| compound | space group | functional | static relative permittivity |
|---|---|---|---|
| antifluorite potassium hexachloroplatinate(IV) | #225 | DFT-PBEsol | 8.4 |